First-principles data

Formula; Space group; System; Method; Remark; Result
monoclinic arsenic(III) selenide; No. 14; point defect Cu_As, site 4e (3 × Se, mean bond length 2.43 Å); r²SCAN+rVV10 with HSE06 band edges; this method missed its lab check; "max. stable charge state q 2 e; lowest stable defect charge state -2 e"
vacant O site near the boundary between non-crystalline HfO2 and non-crystalline Al2O3; -; layer: amorphous Al2O3, distance from interface 2: 1.9 Å, bonded atoms: 3 Al + 1 Hf, Fermi level: VBM of a-HfO2, reference: O2 molecules; HISS; "one site in one model; not checked against measurements"; E_form(q = 0) 6.50 eV
Cu interstitial in a-HfO2; -; q = -1, average of the lowest-energy sites of the cells; r²SCAN; "this method missed its lab check; a learned potential made the glass; charge or spin leaves the guest in some cells"; distance between Cu and the closest atom 1.96 Å
the gas-phase reaction Zr(CH2SiMe3)Cl3 → ZrCl3 + CH2SiMe3; -; -; a collision-limit estimate on CCSD(T)//PBE0-D3(BJ); not checked against measurements; "log10 of the upper-bound first-order rate constant (s⁻¹) in the high-pressure limit at 200 °C -14.3; log10 of the upper-bound first-order rate constant (s⁻¹) in the high-pressure limit at 300 °C -8.4; log10 of the upper-bound first-order rate constant (s⁻¹) in the high-pressure limit at 400 °C -4.2"
beta-Si3N4; P63/m; interstitial Si, net spin 1 μB at charge +3 and 0 μB at charge +2, in a metastable form at charge +2; HISS; this method missed its lab check; "ε(2+/3+) − E_v 0.79 eV; E_c − ε(2+/3+) 5.84 eV"
gaseous BMe3(NH3); -; name: amminetrimethylboron; PBE0-D3(BJ)//ωB97X-D3(BJ); not checked against measurements; "IP_vert 9.35 eV; IP_ad 8.29 eV"
Ni3Si; Pm-3m; randomly placed Si atoms on Ni sites, 5.8 per 100 lattice sites, or 8% of the Ni sites; GGA-PBEsol; -; "crystallographic density D_x 7.79 g cm⁻³; volume change relative to the perfect crystal with the same number of lattice sites (uncertainty at least 0.5 percentage points) 1.5 %"
Ia-3 In2O3 containing 1.9×10²¹ Nb atoms/cm³ in place of 6.25% of the In atoms; -; neutral dopants periodically arranged on sites of symmetry 2 with 6-fold oxygen coordination, undoped lattice constants from r2SCAN, SOC omitted; TASK on r²SCAN geometries; "not checked against measurements; another form is close in energy, and other methods may prefer it"; "Nb share of the CB edge 1.0 %; difference in conduction band edge energy between spin channels (minority minus majority) 0.048 eV"
amorphous InGaZnO4 of low density (4.75 g/cm³); -; "O atom (neighbours Ga at 1.92 Å (which has 4 O), In at 2.16 Å (5 O), In at 2.26 Å (5 O), In at 2.49 Å (5 O); 2.73 Å from the defect) at an O vacancy holding one H (charge +1; as H on metal; the missing O was bonded to 2 In, 1 Ga and 1 Zn; nearest metals Ga at 2.0 Å, In at 2.0 Å, In at 2.5 Å, Zn at 2.8 Å and Zn at 3.5 Å)"; r²SCAN ΔSCF; "not checked against measurements; a learned potential made the glass; without the cell's charged background, about 0.2 eV higher per unit of positive charge"; O 1s binding energy relative to the average for oxygen in the defect-free film 0.73 eV
[Ru(HO2)2(OH)2(H2O)2](aq); -; "octahedral, triplet, ligand bound by 2 O, protonated at O ×2; ligand, in any protonation state: peroxide"; ωB97M-V/SMD//B3LYP-D4 with no outer waters; -; "IAO-derived charge on the ruthenium atom 1.60 e; average HO2 ligand charge (IAO) -0.44 e; mean partial charge per coordinated hydroxide in the intrinsic atomic orbital basis -0.51 e; average intrinsic atomic orbital (IAO) charge per coordinated water molecule 0.15 e; max q_IAO(H) 0.439 e; spin population on Ru 1.57"
amorphous HfO2/amorphous SiO2 heterostructure; -; "Si atom (bonded to 4 O at 1.60 to 1.64 Å; 7.4 Å from the defect's centre; 1.5 Å into the amorphous SiO2 from the interface) at interstitial H (charge +1; 5.7 Å into the amorphous SiO2 from the interface) in a stack"; HSE06 ΔSCF; "atoms' shifts narrowly missed their lab check; one small model of the interface; the frozen core made Si's shifts 12% too large in test molecules"; ΔBE (Si 2p, same atom, with defect minus without) 0.27 eV
adsorbate-free Cu(111); -; "surface Cu atom (bonded to 9 Cu, and to Al of the adsorbate; 0.1 Å below the adsorbate-free surface's top heavy atom) beside intact adsorbed AlF3, coverage 1.14 × 10¹⁴ cm⁻²"; RPBE ΔSCF on r²SCAN+rVV10 geometries; its lab check passed, but had no case like this; "copper 2p3/2 electron binding energy below the Fermi level after calibration against a single experimental peak 932.91 eV; Cu 2p3/2 relative binding energy (substrate line set to zero) 0.10 eV"
one potassium atom on free-standing graphene with a double vacancy whose 4 edge atoms are replaced by oxygen; -; at the site where it adsorbs; r²SCAN+rVV10; this method missed its lab check; vertical distance from the sheet midplane 1.86 Å
H at the (21-31) twin boundary in hcp Ru; -; one solute atom per 0.93 nm²; GGA-PBEsol; only its sign in r2SCAN was checked against measurements; change in Griffith work of interfacial separation per solute atom (Rice-Wang, negative if embrittling), solute at the energetically preferred site on either fracture surface -0.52 eV
platinum dialuminide (PtAl2); No. 225; chlorine trapped by the aluminum vacancy, Cl with 4 Pt and 6 Al neighbors, including Al vacancy formation, chemical potentials from gaseous Cl2 for Cl and the pure element for Al; PBEsol on rescaled r²SCAN geometries; not checked against measurements; "energy of solution ΔE_sol (ZPE not included) 1.96 eV; impurity solution energy after r2SCAN zero-point correction 1.97 eV"
reaction Al(CH3CH(CH3)O)(C2H5)2* → Al(CH3CH(CH3)O)(C2H5)* + C2H5* on Al-terminated γ-TiAl(110); -; -; r²SCAN+rVV10//rev-vdW-DF2; "the same calculation in rev-vdW-DF2 missed its lab check; the slab's lower magnetic state isn't used"; "activation energy from the adsorbed reactant 0.07 eV; transition-state energy relative to the gas-phase reactant -2.22 eV"
Ni_Mo at the (112)[1-10] STGB in C11b MoSi2; -; solute concentration per unit boundary area: 1.22 nm⁻²; LAK + Landauer transport; "the same calculation in r2SCAN missed its lab check on pure metals' clean boundaries; the functionals differ widely on the added resistance; may not be converged; sensitive to the cell, as the crystal has few channels"; "solute-induced increase in specific grain boundary resistance 5 fΩ m²; ASR (area-specific resistance) 21.4 fΩ m²; average electron reflection coefficient 71.3 %; area-normalized Landauer conductance 0.03338 ×10¹⁵ S/m²"
alpha-aluminium oxide; -; point defect As_Al, defect charge q = 0, orientation-averaged; r²SCAN + T-matrix and Boltzmann transport; this method missed its lab check; "defect concentration for a 10% reduction in lattice thermal conductivity at room temperature 2.6e+19 cm^-3; defect concentration for a 50% reduction in lattice thermal conductivity at room temperature 4.7e+20 cm^-3"
cubic boron monoarsenide; -; point defect F_i, defects of charge +1 at 1×10²⁰ cm⁻³, 300 K, single-mode relaxation time approximation, no scattering by free electrons or holes; r²SCAN + T-matrix and Boltzmann transport; "this method missed its lab check on dopants that give free carriers; rough, as an atom is too loosely held to be harmonic; its structure depends on the supercell's size"; "upper cutoff frequency for 50% of the cumulative phonon thermal conductivity 4.1 THz; mean free path below which phonons carry 50% of the heat 250 nm"
a-Ta2O5 with an OH site density of 4.7 sites/nm²; -; "reaction [C2H3O2]* + MoCl5 → Cl* + [C2H3O2]MoCl4* at a full inhibitor layer of acetic acid (bound by AcOH + OH* → C2H3O2* + H2O; 3.9 per nm²), at a gas pressure of 10 Pa, in a 1.27 nm² simulation cell"; transition-state theory on optB88-vdW//r²SCAN+rVV10; "not checked against measurements; from a constrained structure, not a true saddle; in the adsorbed product the ligand only bridges to the surface; one patch of a glass that a learned potential made; other bonds change too; the product can fall back, so it assumes a further step that takes 1 s; the slab has a lower form; with estimated vibrations"; "log₁₀ of the net reaction rate per surface site (s⁻¹) at 250 °C, side reactions ignored 1.1; log₁₀ of the net reaction rate per surface site (s⁻¹) at 400 °C, side reactions ignored -1.6; log₁₀ of the net reaction rate per surface site (s⁻¹) at 550 °C, side reactions ignored -3.7"
FeB-type YPt; Pnma; r2SCAN structure, axes b < c < a; HSE06 + Boltzmann transport with a constant mean free path; "the same calculation in r2SCAN missed its lab check; a component's sign depends on the scattering that is assumed"; "ordinary Hall effect (OHE) coefficient in a weak a-axis magnetic field at 295 K (negative for electrons) 0.323 ×10⁻¹⁰ m³/C; low-field Hall coefficient R_0 for H ∥ b at T = 295 K -1.23 ×10⁻¹⁰ m³/C; weak-field ordinary Hall constant at 295 K for a c-axis field (positive if hole-like) 0.317 ×10⁻¹⁰ m³/C; direction-averaged ordinary low-field Hall coefficient R_H at 295 K (negative for electrons) -0.195 ×10⁻¹⁰ m³/C"
gas-phase dissociation ZnH(OEt)⁻ → Zn(OEt)⁻ + H; -; -; ωB97M-V//ωB97X-D3(BJ); "not checked against measurements; the ion is at best metastable"; dissociation energy at 0 K 1.68 eV
amorphous HfO2 with 6.7 OH per nm²; -; reaction Hf(NO3)4 → Hf(NO3)3* + NO3*, 1.19 nm² cell; HSE06-D3(BJ)//r²SCAN+rVV10; "r2SCAN+rVV10 missed its lab check on barriers; a higher saddle may lie on the way; a lower, reacted state exists; one patch of a glass that a learned potential made"; ΔE‡ (from the adsorbed state) 0.18 eV
oxygen interstitial defect in amorphous In-Ga-Zn oxide of metal composition In:Ga:Zn = 3:1:1; -; at a site where it rests at charge 0 as a peroxide ion, with O bonded to Ga at 1.95 Å, Zn at 2.14 Å, In at 2.30 Å, and O bonded to Zn at 2.09 Å, In at 2.26 Å, In at 2.43 Å; HSE; "a learned potential made the glass; not checked against measurements, and a related check on crystals missed; a single hole may be bound too weakly; one site in one model; includes a lasting rearrangement of the glass"; "E_c − ε(-/0) 0.40 eV; E_c − ε(2-/-) 1.19 eV; acceptor ionization energy (-/0) 1.82 eV; ε(2-/-) − E_v 1.03 eV"
the reaction SiF3I* → SiF3* + I* on Si/Ti-terminated C54-TiSi2(131) (axes a < b < c); -; -; rev-vdW-DF2; not checked against measurements; reaction energy E_rxn, non-interacting separate adsorbates -1.91 eV
additional O atom in a-W2N; -; 2.00, 2.06, 2.10 and 2.11 Å from four nearby tungsten atoms, at one cell's lowest-energy site; r²SCAN; a learned potential made the glass; "Bader effective charge of O -1.24 e; approximate partial molar volume of oxygen (per atom) 4.1 Å³; largest shift in a host atom's position (one tungsten atom) 0.32 Å"
gaseous SnMe3(NSi2H6); -; name: (disilylamido)trimethyltin; ωB97X-D3(BJ); -; "q_Hirshfeld(Sn) 0.58 e; Hirshfeld charge per methyl ligand -0.10 e; Hirshfeld charge on the disilylamido ligand -0.30 e"
ruthenium monoaluminide (RuAl); No. 221; Cu_Ru at the (112) APB, displacement vector 1/2[11-1], after lateral displacement from the ideal structure; r²SCAN; -; "Bader charge of Cu at the site nearest the fault plane -0.63 e; nearest-neighbor distance of Cu on the site nearest the fault plane 2.532 Å; Bader charge on Cu in the bulk-like region far from the fault -0.72 e; shortest interatomic distance to Cu at a site far from the fault 2.629 Å; defect relaxation volume away from the fault, in the bulk-like region -0.7 Å³"
periclase (magnesia); -; point defect Ti_Mg; DD-RSH-CAM; this method missed its lab check on levels; photoluminescence linewidth at room temperature for recombination of a conduction-band electron with the defect in charge state +2 0.86 eV
densified a-SiO2; -; reaction Si-O + H2O → Si-OH + H-O of one molecule with one Si-O bond, one site picked for a low-lying product, d(Si–O) = 1.64 Å, ∠Si–O–Si = 123°, attacked Si bound to 4 O, leaving O to 2 Si; r²SCAN+rVV10; "not checked against measurements; the glass is a bond-switching model"; reactant complex energy with respect to the isolated molecule and the empty glass -0.08 eV
amorphous In-Zn oxide (In:Zn = 2:1); -; "Zn atom (neighbours O at 1.98, 2.04, 2.06, 2.10 and 2.14 Å; nearest metal Zn at 2.85 Å; 2.65 Å from the defect) at interstitial H (charge +1; as a hydroxyl; nearest metals In at 2.6 Å, In at 2.6 Å, Zn at 2.7 Å, Zn at 2.8 Å and Zn at 3.0 Å)"; LAK ΔSCF on r²SCAN geometries; "not checked against measurements; a learned potential made the glass; includes a lasting rearrangement of the glass; without the cell's charged background, about 0.2 eV higher per unit of positive charge"; Zn 2p binding energy relative to the average for zinc in the defect-free film -0.04 eV
3C-carborundum; -; point defect Ge_C, charge state +2, 2 unpaired electrons, free-carrier scattering neglected; HSE06 (partly with r²SCAN force constants) + T-matrix and Boltzmann transport; "the same calculation in r2SCAN missed its lab check on dopants that give free carriers; the defect's scattering is probably a little low; leaves out scattering by the defect's spin or reorientation; may not be converged in the phonon mesh; rough, as it's largely extrapolated to long waves; rough, as its electronic state depends on the k-points"; κ_ph (T = 300 K, n_def = 1 × 10²¹ cm⁻³) 70.9 W m⁻¹ K⁻¹